Computed values

* Tl3AuO6 (No. 2): r2SCAN Tl 6s orbital occupancy per atom 0.8, centre of gravity of the occupied Tl 6s states with respect to the Fermi energy -5.34 eV, Tl 6p orbital occupancy per atom 0.7, centre of gravity of the occupied Tl 6p states with respect to the Fermi energy -3.17 eV, Au 5d orbital occupancy per atom 8.8, centre of gravity of the occupied Au 5d states with respect to the Fermi energy -3.83 eV
* Ca3Mn5Cl16 (No. 8): r2SCAN+U+rVV10 Mn 3d orbital occupancy per atom 5.2, normalized first moment of the occupied Mn 3d projected density of states about the VBM -2.67 eV, Cl 3p orbital occupancy per atom 5.7, normalized first moment of the occupied Cl 3p projected density of states about the VBM -2.19 eV
* CoIn3 (No. 62): r2SCAN Co 3d orbital occupancy per atom 8.0, centre of gravity of the occupied Co 3d states with respect to the Fermi energy -1.60 eV, In 5s orbital occupancy per atom 1.1, centre of gravity of the occupied In 5s states with respect to the Fermi energy -5.47 eV, In 5p orbital occupancy per atom 2.0, centre of gravity of the occupied In 5p states with respect to the Fermi energy -3.74 eV
* Sr3IrSb3 (No. 12): r2SCAN+rVV10 Ir 5d orbital occupancy per atom 8.4, centre of gravity of the occupied Ir 5d states with respect to the Fermi energy -2.43 eV, Sb 5s orbital occupancy per atom 1.7, centre of gravity of the occupied Sb 5s states with respect to the Fermi energy -9.24 eV, Sb 5p orbital occupancy per atom 4.2, centre of gravity of the occupied Sb 5p states with respect to the Fermi energy -2.40 eV
* ordered Nb3In0.25Al0.75 (No. 47): r2SCAN Nb 4d orbital occupancy per atom 4.3, centre of gravity of the occupied Nb 4d states with respect to the Fermi energy -1.82 eV, In 5s orbital occupancy per atom 1.0, centre of gravity of the occupied In 5s states with respect to the Fermi energy -6.54 eV, In 5p orbital occupancy per atom 2.3, centre of gravity of the occupied In 5p states with respect to the Fermi energy -2.58 eV
* Ca2PtGe2Si (No. 69): r2SCAN Si 3p orbital occupancy per atom 3.2, centre of gravity of the occupied Si 3p states with respect to the Fermi energy -3.20 eV
* LiPaNS (R-3m): r2SCAN Pa 6d orbital occupancy per atom 1.9, normalized first moment of the occupied Pa 6d projected density of states about the VBM -4.46 eV, Pa 5f orbital occupancy per atom 1.6, normalized first moment of the occupied Pa 5f projected density of states about the VBM -2.02 eV, N 2p orbital occupancy per atom 3.7, normalized first moment of the occupied N 2p projected density of states about the VBM -4.07 eV
* C11H14Cl2N2Sn (No. 2): r2SCAN+rVV10 N 2p orbital occupancy per atom 3.8, normalized first moment of the occupied N 2p projected density of states about the VBM -5.06 eV, H 1s orbital occupancy per atom 0.7, normalized first moment of the occupied H 1s projected density of states about the VBM -5.91 eV, Sn 5s orbital occupancy per atom 1.1, normalized first moment of the occupied Sn 5s projected density of states about the VBM -6.45 eV
* K4Sr2SiP4 (Cc): r2SCAN+rVV10 K 3p orbital occupancy per atom 6.0, normalized first moment of the occupied K 3p projected density of states about the VBM -14.34 eV, Si 3p orbital occupancy per atom 2.5, P 3p orbital occupancy per atom 4.6, normalized first moment of the occupied P 3p projected density of states about the VBM -1.17 eV
* Y2NbRu5B2 (P4/mbm): r2SCAN Y 4d orbital occupancy per atom 2.1, centre of gravity of the occupied Y 4d states with respect to the Fermi energy -2.42 eV, Nb 4d orbital occupancy per atom 4.0, centre of gravity of the occupied Nb 4d states with respect to the Fermi energy -2.57 eV, Ru 4d orbital occupancy per atom 7.3, centre of gravity of the occupied Ru 4d states with respect to the Fermi energy -2.27 eV
* AgGeNbO5 (No. 15): r2SCAN Ag 4d orbital occupancy per atom 9.9, normalized first moment of the occupied Ag 4d projected density of states about the VBM -1.14 eV, Ge 4s orbital occupancy per atom 0.5, normalized first moment of the occupied Ge 4s projected density of states about the VBM -8.19 eV, Ge 4p orbital occupancy per atom 0.9, normalized first moment of the occupied Ge 4p projected density of states about the VBM -5.15 eV
* Ba8BiP4 (No. 12): r2SCAN+rVV10 Ba 5p orbital occupancy per atom 6.0, centre of gravity of the occupied Ba 5p states with respect to the Fermi energy -13.86 eV, Bi 6s orbital occupancy per atom 1.9, centre of gravity of the occupied Bi 6s states with respect to the Fermi energy -9.79 eV, Bi 6p orbital occupancy per atom 4.9, centre of gravity of the occupied Bi 6p states with respect to the Fermi energy -1.18 eV